GaP(100) on a BaSe3(001) substrate by r2SCAN+rVV10 => separation work 1.92 J/m², shortest film–substrate distance 2.20 Å, interfacial dipole energy 0.47 eV
Mo(110) deposited on BeO(10−10) (wurtzite type) by r2SCAN+rVV10 (remark: this method failed a lab check: a work of adhesion's change between two substrates) => ideal work of separation (W_sep) 1.13 J/m², interfacial work of adhesion (bounded above by 2γ of the metal) 1.13 J/m², contact angle 132 degrees
CdSnP2(101)/ZnSnP2(101) interface, lattice match 3 by hybrid DFT (HSE06) (remark: not checked against measurements) => VBM of the film relative to the substrate -0.02 eV, CBM of the film relative to the substrate -0.53 eV
ZrIr3(111) on a WSe2(0001) substrate by r2SCAN+rVV10 => shortest film–substrate distance 2.49 Å, interfacial dipole energy 0.60 eV